{"compound": "2H-AlN", "system": "Pt_Al, charge +1, 2 unpaired electrons, no free-carrier scattering, 1e20 defects/cm³", "method": "PBEsol (partly with r2SCAN force constants) + T-matrix and Boltzmann transport", "remark": "the same calculation in r2SCAN missed its lab check on dopants that give free carriers; leaves out scattering by the defect's spin or reorientation", "average phonon-defect relaxation rate 1/τ at 2 THz, mass mismatch only [ns⁻¹]": 11, "average phonon-defect relaxation rate 1/τ at 3 THz, mass mismatch only [ns⁻¹]": 270, "average phonon-defect relaxation rate 1/τ at 4 THz, mass mismatch only [ns⁻¹]": 380, "average phonon-defect relaxation rate 1/τ at 6 THz, mass mismatch only [ns⁻¹]": 70, "average phonon-defect relaxation rate 1/τ at 8 THz, mass mismatch only [ns⁻¹]": 65, "average phonon-defect relaxation rate 1/τ at 12 THz, mass mismatch only [ns⁻¹]": 73}
{"compound": "4H-SiC", "space_group": "P63mc", "system": "Re on Si's site, 4H polytype, hexagonal (h) Si site, charge +1, 2 unpaired electrons, no free-carrier scattering, 1e20 defects/cm³", "method": "r2SCAN + T-matrix and Boltzmann transport", "remark": "this method missed its lab check on dopants that give free carriers; leaves out scattering by the defect's spin or reorientation", "average phonon-defect relaxation rate 1/τ at 2 THz, mass mismatch only [ns⁻¹]": 3.6, "average phonon-defect relaxation rate 1/τ at 3 THz, mass mismatch only [ns⁻¹]": 44, "average phonon-defect relaxation rate 1/τ at 4 THz, mass mismatch only [ns⁻¹]": 640, "average phonon-defect relaxation rate 1/τ at 6 THz, mass mismatch only [ns⁻¹]": 140, "average phonon-defect relaxation rate 1/τ at 8 THz, mass mismatch only [ns⁻¹]": 63, "average phonon-defect relaxation rate 1/τ at 12 THz, mass mismatch only [ns⁻¹]": 68}
{"compound": "BN", "space_group": "F-43m", "system": "La on B's site, charge +2, no free-carrier scattering, 1e20 defects/cm³", "method": "r2SCAN + T-matrix and Boltzmann transport", "remark": "this method missed its lab check on dopants that give free carriers", "average phonon-defect relaxation rate 1/τ at 3 THz, mass mismatch only [ns⁻¹]": 4.1, "average phonon-defect relaxation rate 1/τ at 4 THz, mass mismatch only [ns⁻¹]": 24, "average phonon-defect relaxation rate 1/τ at 6 THz, mass mismatch only [ns⁻¹]": 1000, "average phonon-defect relaxation rate 1/τ at 8 THz, mass mismatch only [ns⁻¹]": 180, "average phonon-defect relaxation rate 1/τ at 12 THz, mass mismatch only [ns⁻¹]": 61, "average phonon-defect relaxation rate 1/τ at 16 THz, mass mismatch only [ns⁻¹]": 56}
{"compound": "Ga1 In1 O4 Zn1", "space_group": "R3m", "system": "Na_Zn, ordered model, charge -1, no free-carrier scattering, 1e20 defects/cm³", "method": "HSE06 (partly with r2SCAN force constants) + T-matrix and Boltzmann transport", "remark": "the same calculation in r2SCAN missed its lab check on dopants that give free carriers; the change in the bonds probably reaches beyond the atoms calculated; the real, disordered material conducts heat much less well", "average phonon-defect relaxation rate 1/τ at 1.5 THz, mass mismatch only [ns⁻¹]": 0.18}
{"compound": "α-GaN", "system": "Pd_Ga, neutral, 3 unpaired electrons, 1e20 defects/cm³", "method": "PBEsol (partly with r2SCAN force constants) + T-matrix and Boltzmann transport", "remark": "the same calculation in r2SCAN missed its lab check; leaves out scattering by the defect's spin or reorientation", "average phonon-defect relaxation rate 1/τ at 1 THz, mass mismatch only [ns⁻¹]": 0.014, "average phonon-defect relaxation rate 1/τ at 1.5 THz, mass mismatch only [ns⁻¹]": 0.079, "average phonon-defect relaxation rate 1/τ at 2 THz, mass mismatch only [ns⁻¹]": 0.29, "average phonon-defect relaxation rate 1/τ at 3 THz, mass mismatch only [ns⁻¹]": 2.6, "average phonon-defect relaxation rate 1/τ at 4 THz, mass mismatch only [ns⁻¹]": 22, "average phonon-defect relaxation rate 1/τ at 6 THz, mass mismatch only [ns⁻¹]": 15}
{"compound": "cubic In2O3", "system": "P_O, charge +3, P relaxed off the site, like an interstitial beside a vacancy, no free-carrier scattering, 1e20 defects/cm³", "method": "PBEsol (partly with r2SCAN force constants) + T-matrix and Boltzmann transport", "remark": "the same calculation in r2SCAN missed its lab check on dopants that give free carriers", "average phonon-defect relaxation rate 1/τ at 0.5 THz, mass mismatch only [ns⁻¹]": 0.00029, "average phonon-defect relaxation rate 1/τ at 1 THz, mass mismatch only [ns⁻¹]": 0.0044, "average phonon-defect relaxation rate 1/τ at 1.5 THz, mass mismatch only [ns⁻¹]": 0.022, "average phonon-defect relaxation rate 1/τ at 2 THz, mass mismatch only [ns⁻¹]": 0.073, "average phonon-defect relaxation rate 1/τ at 3 THz, mass mismatch only [ns⁻¹]": 0.25, "average phonon-defect relaxation rate 1/τ at 4 THz, mass mismatch only [ns⁻¹]": 0.33}
{"compound": "ZnTe", "space_group": "F-43m, #216", "system": "boron substitutional on zinc, charge +1, no free-carrier scattering, 1e20 defects/cm³", "method": "PBEsol (partly with r2SCAN force constants) + T-matrix and Boltzmann transport", "remark": "the same calculation in r2SCAN missed its lab check on dopants that give free carriers", "average phonon-defect relaxation rate 1/τ at 0.5 THz, mass mismatch only [ns⁻¹]": 0.018, "average phonon-defect relaxation rate 1/τ at 1 THz, mass mismatch only [ns⁻¹]": 0.43, "average phonon-defect relaxation rate 1/τ at 1.5 THz, mass mismatch only [ns⁻¹]": 5.2, "average phonon-defect relaxation rate 1/τ at 2 THz, mass mismatch only [ns⁻¹]": 18}
{"compound": "monoclinic HfO2", "space_group": "P21/c", "system": "P on O's site, threefold O site, charge +1, P relaxed off the site, like an interstitial beside a vacancy, no free-carrier scattering, 1e20 defects/cm³", "method": "r2SCAN + T-matrix and Boltzmann transport", "remark": "this method missed its lab check on dopants that give free carriers; the host's anharmonic force constants fit less well than usual", "average phonon-defect relaxation rate 1/τ at 1.5 THz, mass mismatch only [ns⁻¹]": 0.0093, "average phonon-defect relaxation rate 1/τ at 2 THz, mass mismatch only [ns⁻¹]": 0.029, "average phonon-defect relaxation rate 1/τ at 3 THz, mass mismatch only [ns⁻¹]": 0.22, "average phonon-defect relaxation rate 1/τ at 4 THz, mass mismatch only [ns⁻¹]": 2.1, "average phonon-defect relaxation rate 1/τ at 6 THz, mass mismatch only [ns⁻¹]": 14, "average phonon-defect relaxation rate 1/τ at 8 THz, mass mismatch only [ns⁻¹]": 27}
{"compound": "wurtzite BeO", "space_group": "P6_3mc", "system": "P_Be, charge +1, no free-carrier scattering, 1e20 defects/cm³", "method": "HSE06 (partly with r2SCAN force constants) + T-matrix and Boltzmann transport", "remark": "the same calculation in r2SCAN missed its lab check on dopants that give free carriers; from a small supercell, whose images affect the defect strongly", "average phonon-defect relaxation rate 1/τ at 3 THz, mass mismatch only [ns⁻¹]": 0.33, "average phonon-defect relaxation rate 1/τ at 4 THz, mass mismatch only [ns⁻¹]": 1.2, "average phonon-defect relaxation rate 1/τ at 6 THz, mass mismatch only [ns⁻¹]": 11, "average phonon-defect relaxation rate 1/τ at 8 THz, mass mismatch only [ns⁻¹]": 82, "average phonon-defect relaxation rate 1/τ at 12 THz, mass mismatch only [ns⁻¹]": 53, "average phonon-defect relaxation rate 1/τ at 16 THz, mass mismatch only [ns⁻¹]": 77}
{"compound": "zinc-blende InP", "space_group": "F-43m", "system": "Cl on P's site, neutral, Cl relaxed off the site, like an interstitial beside a vacancy, 1e20 defects/cm³", "method": "HSE06 (partly with r2SCAN force constants) + T-matrix and Boltzmann transport", "remark": "the same calculation in r2SCAN missed its lab check; rough, as an atom is too loosely held to be harmonic", "average phonon-defect relaxation rate 1/τ at 0.5 THz, mass mismatch only [ns⁻¹]": 6.8e-05, "average phonon-defect relaxation rate 1/τ at 1 THz, mass mismatch only [ns⁻¹]": 0.0014, "average phonon-defect relaxation rate 1/τ at 1.5 THz, mass mismatch only [ns⁻¹]": 0.011, "average phonon-defect relaxation rate 1/τ at 2 THz, mass mismatch only [ns⁻¹]": 0.061, "average phonon-defect relaxation rate 1/τ at 3 THz, mass mismatch only [ns⁻¹]": 0.040}
{"compound": "wurtzite ZnO", "space_group": "P6_3mc", "system": "Cr_Zn, charge +1, 3 unpaired electrons, no free-carrier scattering, 1e20 defects/cm³", "method": "HSE06 (partly with r2SCAN force constants) + T-matrix and Boltzmann transport", "remark": "the same calculation in r2SCAN missed its lab check on dopants that give free carriers; leaves out scattering by the defect's spin or reorientation", "average phonon-defect relaxation rate 1/τ at 1.5 THz, mass mismatch only [ns⁻¹]": 0.034, "average phonon-defect relaxation rate 1/τ at 2 THz, mass mismatch only [ns⁻¹]": 0.12, "average phonon-defect relaxation rate 1/τ at 3 THz, mass mismatch only [ns⁻¹]": 1.4, "average phonon-defect relaxation rate 1/τ at 4 THz, mass mismatch only [ns⁻¹]": 3.5}
{"compound": "beta-Si3N4", "system": "Zn_Si, neutral, 2 unpaired electrons, 1e20 defects/cm³", "method": "r2SCAN + T-matrix and Boltzmann transport", "remark": "this method missed its lab check; leaves out scattering by the defect's spin or reorientation; this method makes the pure crystal's conductivity far too high; the force constants are rough; sensitive to a small gap between the defect's levels", "average phonon-defect relaxation rate 1/τ at 2 THz, mass mismatch only [ns⁻¹]": 0.25, "average phonon-defect relaxation rate 1/τ at 3 THz, mass mismatch only [ns⁻¹]": 2.0, "average phonon-defect relaxation rate 1/τ at 4 THz, mass mismatch only [ns⁻¹]": 5.9, "average phonon-defect relaxation rate 1/τ at 6 THz, mass mismatch only [ns⁻¹]": 58, "average phonon-defect relaxation rate 1/τ at 8 THz, mass mismatch only [ns⁻¹]": 65, "average phonon-defect relaxation rate 1/τ at 12 THz, mass mismatch only [ns⁻¹]": 45}